Calculated properties

Compound & Space group & Case & Theory & Remark & Result \\
\hline
Sn2Ge3 & Cm & - & LDA & - & density of electronic states g(E) within roughly 0.4 eV on either side of the Fermi level 0.090 states/eV per atom \\
Al$_{4}$SeS$_{3}$Te$_{2}$ & Cm & - & PBEsol & - & S-wave velocity of the polycrystalline material 2.344 km/s; Debye temperature from elastic wave velocities 261.8 K \\
BiPd$_{4}$La$_{2}$Sb$_{3}$ & P$\bar{4}$m2 & neutral palladium-on-antimony antisite defect (5-fold site), 30-atom supercell, referenced to the pure elements & r2SCAN & - & E$_{form}$ 2.11 eV \\
Cu$_{8}$Ti & I4/mmm & (100)-oriented surface, film thickness 7.7 Å & r2SCAN+D3(BJ)-ATM & - & γ$_{surf}$ 2.00 J m-2 \\
VS & Pnma & (110) surface, 8.3 Å film & TM & doubtful: it includes the strain energy of another functional's geometry & γ$_{surf}$ 1.74 J m-2 \\
Sc$_{2}$YTe$_{4}$ & C2/m & - & LDA & - & density of electronic states g(E) within roughly 0.2 eV on either side of the Fermi level 0.522 states/eV per atom \\
Sn$_{2}$Au$_{3}$Ge$_{2}$ & C2/m & - & r2SCAN & - & formation energy 0.04 eV/atom \\
TiPd6In & P4/mmm & neutral In-on-Ti antisite, 32-atom cell, from the pure elements & PBEsol & - & E$_{form}$ 1.27 eV \\